First-principles data

Q: What does DFT (r2SCAN) give for monoclinic Al3PtCa3 in C2/m, no. 12?
A: The resistivity times mean free path along worst axis is 41.0 ×10⁻¹⁶ Ω m².